First-principles data

Crystal; Case; Functional; Remark; Core-level Zr 3d5/2 binding-energy shift (relative to the substrate's own line) [eV]; Initial-state part of the Zr 3d5/2 shift (relative to the substrate's own line) [eV]; Final-state (screening) part of the Zr 3d5/2 shift (relative to the substrate's own line) [eV]
clean monoclinic ZrO2(-111) surface; "surface Zr atom (bonded to 5 O, and to 2 F of the adsorbate; 0.8 Å below the adsorbate-free surface's top heavy atom) beside reacted ClF3 (split into ClF (on O and Zr) and 2 × F (on Zr)), adsorbed at an areal density of 0.75/nm²"; r²SCAN ΔSCF on r²SCAN+rVV10 geometries; "its lab check passed, but had no case like this; other products may be lower; less sure for a transition metal in a compound"; 0.21; -0.07; 0.28